{"compound": "ordered Rb0.5Li0.5CuCl2", "space_group": "I222, orthorhombic", "method": "r2SCAN+rVV10", "rubidium electric field gradient (Vzz) [×10²¹ V/m²]": 2.36, "electric field gradient asymmetry η at the rubidium nucleus": 0.49, "Rb quadrupolar coupling constant CQ (absolute value) [MHz]": 7.62, "position of the highest-frequency peak in the rubidium NQR spectrum [MHz]": 3.96, "lithium electric field gradient (Vzz) [×10²¹ V/m²]": 0.024, "electric field gradient asymmetry η at the lithium nucleus": 0.52}
{"compound": "silicon disulfide", "space_group": "P21/c, monoclinic", "method": "r2SCAN+rVV10", "silicon electric field gradient (Vzz) [×10²¹ V/m²]": 0.73, "electric field gradient asymmetry η at the silicon nucleus": 0.50}
{"compound": "SrZnCo(PO4)2", "space_group": "P-1, triclinic", "method": "r2SCAN+U", "strontium electric field gradient (Vzz) [×10²¹ V/m²]": -7.58, "electric field gradient asymmetry η at the strontium nucleus": 0.65, "Sr quadrupolar coupling constant CQ (absolute value) [MHz]": 55.9, "position of the highest-frequency peak in the strontium NQR spectrum [MHz]": 9.00, "zinc electric field gradient (Vzz) [×10²¹ V/m²]": -5.98, "electric field gradient asymmetry η at the zinc nucleus": 0.39}
{"compound": "AgAu6Zn2", "space_group": "C2/m, monoclinic", "method": "r²SCAN", "silver electric field gradient (Vzz) [×10²¹ V/m²]": 5.96, "electric field gradient asymmetry η at the silver nucleus": 0.96, "zinc electric field gradient (Vzz) [×10²¹ V/m²]": -1.72, "electric field gradient asymmetry η at the zinc nucleus": 0.77, "Zn quadrupolar coupling constant CQ (absolute value) [MHz]": 5.07, "position of the highest-frequency peak in the zinc NQR spectrum [MHz]": 1.39}
{"compound": "Li2CrZr2S6", "space_group": "C2/m, monoclinic", "method": "r²SCAN", "lithium electric field gradient (Vzz) [×10²¹ V/m²]": -0.03, "chromium electric field gradient (Vzz) [×10²¹ V/m²]": -2.34, "electric field gradient asymmetry η at the chromium nucleus": 0.44, "Cr quadrupolar coupling constant CQ (absolute value) [MHz]": 8.50, "position of the highest-frequency peak in the chromium NQR spectrum [MHz]": 4.38, "zirconium electric field gradient (Vzz) [×10²¹ V/m²]": 1.28}
{"compound": "RbYHgCl6", "space_group": "P-31c", "method": "r2SCAN+rVV10", "rubidium electric field gradient (Vzz) [×10²¹ V/m²]": -0.69, "electric field gradient asymmetry η at the rubidium nucleus": 0.00, "Rb quadrupolar coupling constant CQ (absolute value) [MHz]": 2.23, "position of the highest-frequency peak in the rubidium NQR spectrum [MHz]": 1.11, "yttrium electric field gradient (Vzz) [×10²¹ V/m²]": -0.54, "electric field gradient asymmetry η at the yttrium nucleus": 0.00}
{"compound": "LaYNi4", "space_group": "F-43m, cubic", "method": "r²SCAN", "lanthanum electric field gradient (Vzz) [×10²¹ V/m²]": 0.00, "yttrium electric field gradient (Vzz) [×10²¹ V/m²]": 0.00, "nickel electric field gradient (Vzz) [×10²¹ V/m²]": -3.13, "electric field gradient asymmetry η at the nickel nucleus": 0.00, "Ni quadrupolar coupling constant CQ (absolute value) [MHz]": 12.2, "position of the highest-frequency peak in the nickel NQR spectrum [MHz]": 6.12}
{"compound": "Mg3Zn8In", "space_group": "P3m1, trigonal", "method": "r²SCAN", "indium electric field gradient (Vzz) [×10²¹ V/m²]": 1.84, "electric field gradient asymmetry η at the indium nucleus": 0.00, "In quadrupolar coupling constant CQ (absolute value) [MHz]": 34.4, "position of the highest-frequency peak in the indium NQR spectrum [MHz]": 5.73}
{"compound": "InTiTe2", "space_group": "P-3m1, trigonal", "method": "r2SCAN+rVV10", "indium electric field gradient (Vzz) [×10²¹ V/m²]": -0.97, "electric field gradient asymmetry η at the indium nucleus": 0.00, "In quadrupolar coupling constant CQ (absolute value) [MHz]": 18.1, "position of the highest-frequency peak in the indium NQR spectrum [MHz]": 3.01, "titanium electric field gradient (Vzz) [×10²¹ V/m²]": -1.60, "electric field gradient asymmetry η at the titanium nucleus": 0.00}
{"compound": "Sr6Ca2Co3Fe5O24", "space_group": "P2, monoclinic", "method": "r2SCAN+U", "calcium electric field gradient (Vzz) [×10²¹ V/m²]": -1.30, "electric field gradient asymmetry η at the calcium nucleus": 0.31, "Ca quadrupolar coupling constant CQ (absolute value) [MHz]": 1.28, "position of the highest-frequency peak in the calcium NQR spectrum [MHz]": 0.272}
{"compound": "La2Ru2Zn2C", "space_group": "C2/m, monoclinic", "method": "r²SCAN", "lanthanum electric field gradient (Vzz) [×10²¹ V/m²]": 7.29, "electric field gradient asymmetry η at the lanthanum nucleus": 0.44, "La quadrupolar coupling constant CQ (absolute value) [MHz]": 36.3, "position of the highest-frequency peak in the lanthanum NQR spectrum [MHz]": 7.63, "ruthenium electric field gradient (Vzz) [×10²¹ V/m²]": 3.30, "electric field gradient asymmetry η at the ruthenium nucleus": 0.88}
{"compound": "YPdAu", "space_group": "I4mm, tetragonal", "method": "r²SCAN", "yttrium electric field gradient (Vzz) [×10²¹ V/m²]": -0.44, "electric field gradient asymmetry η at the yttrium nucleus": 0.00, "palladium electric field gradient (Vzz) [×10²¹ V/m²]": -4.95, "electric field gradient asymmetry η at the palladium nucleus": 0.00, "Pd quadrupolar coupling constant CQ (absolute value) [MHz]": 79.0, "position of the highest-frequency peak in the palladium NQR spectrum [MHz]": 23.7}
{"compound": "GaBF4", "space_group": "Pnma, orthorhombic", "method": "r²SCAN", "gallium electric field gradient (Vzz) [×10²¹ V/m²]": -1.19, "electric field gradient asymmetry η at the gallium nucleus": 0.09, "Ga quadrupolar coupling constant CQ (absolute value) [MHz]": 4.93, "position of the highest-frequency peak in the gallium NQR spectrum [MHz]": 2.47, "boron electric field gradient (Vzz) [×10²¹ V/m²]": -0.21, "electric field gradient asymmetry η at the boron nucleus": 0.14}
{"compound": "BaAg2AsTe4", "space_group": "I222, orthorhombic", "method": "r2SCAN+rVV10", "silver electric field gradient (Vzz) [×10²¹ V/m²]": -11.2, "electric field gradient asymmetry η at the silver nucleus": 0.32, "barium electric field gradient (Vzz) [×10²¹ V/m²]": -2.61, "electric field gradient asymmetry η at the barium nucleus": 0.18, "Ba quadrupolar coupling constant CQ (absolute value) [MHz]": 14.9, "position of the highest-frequency peak in the barium NQR spectrum [MHz]": 7.49}
{"compound": "VFe2Zn", "space_group": "P4/mmm, tetragonal", "method": "r²SCAN", "vanadium electric field gradient (Vzz) [×10²¹ V/m²]": 2.13, "electric field gradient asymmetry η at the vanadium nucleus": 0.00, "V quadrupolar coupling constant CQ (absolute value) [MHz]": 2.68, "position of the highest-frequency peak in the vanadium NQR spectrum [MHz]": 0.575, "iron electric field gradient (Vzz) [×10²¹ V/m²]": -0.04, "electric field gradient asymmetry η at the iron nucleus": 0.00}
{"compound": "Ag3Au4Zn2", "space_group": "C2/m", "method": "r²SCAN", "zinc electric field gradient (Vzz) [×10²¹ V/m²]": 2.70, "electric field gradient asymmetry η at the zinc nucleus": 0.04, "Zn quadrupolar coupling constant CQ (absolute value) [MHz]": 7.96, "position of the highest-frequency peak in the zinc NQR spectrum [MHz]": 2.39}
{"compound": "YIr2GaB", "space_group": "Cmcm, orthorhombic", "method": "r²SCAN", "yttrium electric field gradient (Vzz) [×10²¹ V/m²]": -1.54, "electric field gradient asymmetry η at the yttrium nucleus": 0.88, "gallium electric field gradient (Vzz) [×10²¹ V/m²]": 6.03, "electric field gradient asymmetry η at the gallium nucleus": 0.42, "Ga quadrupolar coupling constant CQ (absolute value) [MHz]": 24.9, "position of the highest-frequency peak in the gallium NQR spectrum [MHz]": 12.8}
{"compound": "ordered ZrFeIrGa0.5Al0.5", "space_group": "P-4m2, tetragonal", "method": "r²SCAN", "aluminum electric field gradient (Vzz) [×10²¹ V/m²]": -0.11, "electric field gradient asymmetry η at the aluminum nucleus": 0.00, "Al quadrupolar coupling constant CQ (absolute value) [MHz]": 0.391, "position of the highest-frequency peak in the aluminum NQR spectrum [MHz]": 0.117}
{"compound": "Sr2BiIrO6", "space_group": "P21/c, monoclinic", "method": "r²SCAN", "strontium electric field gradient (Vzz) [×10²¹ V/m²]": -4.13, "electric field gradient asymmetry η at the strontium nucleus": 0.24, "Sr quadrupolar coupling constant CQ (absolute value) [MHz]": 30.4, "position of the highest-frequency peak in the strontium NQR spectrum [MHz]": 5.05, "bismuth electric field gradient (Vzz) [×10²¹ V/m²]": 6.44, "electric field gradient asymmetry η at the bismuth nucleus": 0.61}
{"compound": "Mg3RhPt2In3", "space_group": "P-62m, hexagonal", "method": "r²SCAN", "magnesium electric field gradient (Vzz) [×10²¹ V/m²]": -0.48, "electric field gradient asymmetry η at the magnesium nucleus": 0.31, "Mg quadrupolar coupling constant CQ (absolute value) [MHz]": 2.32, "position of the highest-frequency peak in the magnesium NQR spectrum [MHz]": 0.683, "rhodium electric field gradient (Vzz) [×10²¹ V/m²]": 4.55, "electric field gradient asymmetry η at the rhodium nucleus": 0.00}
{"compound": "BaZn2(AsO4)2", "space_group": "P21/c", "method": "r²SCAN", "barium electric field gradient (Vzz) [×10²¹ V/m²]": 6.90, "electric field gradient asymmetry η at the barium nucleus": 0.92, "Ba quadrupolar coupling constant CQ (absolute value) [MHz]": 39.4, "position of the highest-frequency peak in the barium NQR spectrum [MHz]": 22.3}
{"compound": "Ag2Hg2US6", "space_group": "C2/m, monoclinic", "method": "r2SCAN+rVV10", "silver electric field gradient (Vzz) [×10²¹ V/m²]": 10.8, "electric field gradient asymmetry η at the silver nucleus": 0.00}
{"compound": "α-Sr2VO4", "method": "r2SCAN+U", "strontium electric field gradient (Vzz) [×10²¹ V/m²]": -4.23, "electric field gradient asymmetry η at the strontium nucleus": 0.00, "Sr quadrupolar coupling constant CQ (absolute value) [MHz]": 31.2, "position of the highest-frequency peak in the strontium NQR spectrum [MHz]": 5.20, "vanadium electric field gradient (Vzz) [×10²¹ V/m²]": 5.77, "electric field gradient asymmetry η at the vanadium nucleus": 0.00}
{"compound": "La6Co13Sb", "space_group": "I4/mcm, tetragonal", "method": "r²SCAN", "antimony electric field gradient (Vzz) [×10²¹ V/m²]": -0.28, "electric field gradient asymmetry η at the antimony nucleus": 0.00, "Sb quadrupolar coupling constant CQ (absolute value) [MHz]": 3.73, "position of the highest-frequency peak in the antimony NQR spectrum [MHz]": 1.12}